| Formula | Symmetry | Theory | Volume [Å³ per atom] |
|---|---|---|---|
| Nb3W2 | Fmmm | HSE06 | 17 |